With ωB97X-D3(BJ), we obtain for the reactant complex of the gas-phase ligand exchange Pt(CH3)2(cod) + Al(N(CH3)2)3 → Pt(N(CH3)2)(CH3)(cod) + Al(N(CH3)2)2(CH3) (singlet; cod: 1,5-cyclooctadiene) an Al–C distance (bond formed in the reaction) of 3.56 Å and a Mayer bond index of the Al-C bond that the reaction creates of 0.04.
Calculations on the Al(CH₃)ClI + HI → AlClI₂ + CH₄ TS (protolysis, gas phase) (on the S = 0 spin surface) with ωB97X-D3(BJ) yield a length of the breaking Al–C bond of 2.01 Å, a Mayer bond order of the breaking Al–C bond of 0.89, a length of the breaking H–I bond of 1.77 Å, a Mayer bond order of the breaking H–I bond of 0.63, a d(Al–I) of the forming bond of 2.73 Å and a MBO of the forming Al–I bond of 0.56.